DFT results

1. Ru(0001) fully covered with fcc-site H, surface Ru atom (bonded to H and 12 Ru; 2.1 Å below the adsorbate-free surface's top heavy atom; one of 3 alike) beside intact adsorbed SiH2(NHtBu)2, coverage 0.63 per nm²: r²SCAN on r²SCAN+rVV10 geometries (remark: at best metastable, as a reacted form is lower) ground-state q_Bader(Ru) 0.04 e, Q_Bader of Ru (final state, incl. core-hole charge) -0.26 e